Computed values

rutile TiO2 in P42/mnm, W on Ti's site, charge +1, spin 1/2, about D2h symmetry, nucleus: W with 6 O at 1.91 to 1.98 Å, part of the defect and with the most spin by hybrid DFT (HSE06) (remark: transition-metal guests' couplings missed their lab check; much of the isotropic part may be the PAW potential's error; the PAW potential made test molecules' isotropic parts too large; the orbital term is left out, and may be large; the isotropic part lacks core polarization; in a test radical the isotropic part was over 25% off the all-electron value) -> ¹⁸³W Fermi contact coupling a_iso -106 MHz